{"formula": "CuZnAs", "sg": "P63mc", "xc": "DFT-PBEsol", "density of states within about 0.2 eV of the Fermi level [states/eV per atom]": 0.094, "shear modulus (Hill average) [GPa]": 27.26, "Young's modulus (Hill average) [GPa]": 73.56, "elastic constant C11 [GPa]": 158.2, "elastic constant C12 [GPa]": 92.08, "elastic constant C13 [GPa]": 42.71}
{"formula": "TaMnCoAl", "sg": "F-43m", "xc": "GAM", "bulk modulus [GPa]": 207}
{"formula": "cubic Re2 U1", "sg": "Fd-3m", "xc": "DFT-HSE06", "net magnetic moment [μB/atom]": 0.48}
{"formula": "orthorhombic Al1 Nb4", "sg": "Fmmm", "xc": "DFT-PBEsol", "density of states within about 0.2 eV of the Fermi level [states/eV per atom]": 0.970}